{"compound": "polar o-phase (Pca21) Hf0.5Zr0.5O2 (111) film with 5 layers of metal ions and vacuum on both sides", "system": "clean slab, biaxial strain of +1.5%, polar axis along c, alternating Hf/Zr layers", "method": "LDA on r2SCAN+rVV10 geometries", "remark": "not checked against measurements; includes the effect of the field from its faces' net charge", "surface excess energy per unit area, averaged over both sides and referenced to the equally strained crystal [J m⁻²]": 1.586, "total energy minus that of the strain-free bulk P21/c structure [meV per cation]": 542.2}
{"compound": "amorphous ternary oxide containing indium and zinc in a mole ratio of 1 to 1", "system": "O atom (of a hydroxyl; neighbours Zn at 1.96 Å (which has 5 O), Zn at 2.05 Å (4 O), In at 2.25 Å (5 O); H at 0.976 Å; 0.98 Å from the defect) at interstitial H (charge +1; as a hydroxyl; nearest metals Zn at 2.3 Å, Zn at 2.5 Å, In at 2.7 Å, Zn at 2.7 Å and In at 2.9 Å)", "method": "LAK with a full core hole on r2SCAN geometries", "remark": "such values missed their lab check; a learned potential made the glass; includes a lasting rearrangement of the glass", "O K-edge XAS onset shift vs. the same atom in the defect-free structure [eV]": 2.07, "centre-of-gravity shift of the O K-edge absorption spectrum with respect to the same atom in the defect-free cell [eV]": 0.98}
{"compound": "CH3CH2CH2CH3 on N/Ti-terminated TiN(100)", "method": "rev-vdW-DF2", "remark": "this method missed its lab check on binding energies", "harmonic-oscillator adsorption free energy at 10 Pa, 200 °C [eV]": 0.71, "harmonic-oscillator adsorption free energy at 10 Pa, 300 °C [eV]": 0.93, "harmonic-oscillator adsorption free energy at 10 Pa, 400 °C [eV]": 1.15}
{"compound": "aqueous-phase ring-opening Si–O cleavage by H3PO4 at the SiF2-O linkage of SiF2O(SiH2O)2 (a cluster model of strained SiO2)", "system": "3 additional explicit H₂O, etchant at 1 mol L⁻¹, associative reaction path", "method": "PBE0-D3(BJ)/SMD//B3LYP-D4", "remark": "this method missed its lab check", "Gibbs free energy of activation ΔG‡ at 25 °C for the greatest climb from the reactants or any previously reached minimum [kJ/mol]": 46.9, "log10 of the Eyring rate constant per bond (s⁻¹) at 25 °C and 1 M etchant": 4.6}